formula & case & method & remark & ²⁷Al principal hyperfine constant A$_{ii}$ (smallest in magnitude) [MHz] & intermediate-magnitude principal value of the ²⁷Al hyperfine tensor [MHz] & principal ²⁷Al hyperfine coupling of largest magnitude [MHz] \\
\hline
wurtzite aluminium nitride & pair made of a substitutional Ti impurity at the Al site and interstitial H, charge -2, spin 1, about Cs symmetry, nucleus: Al with 4 N at 1.80 to 1.91 Å, 3.15 Å from the atom with the most spin, mean of 2 alike & HSE06 & the isotropic part lacks core polarization & 12.6 & 12.7 & 14.9 \\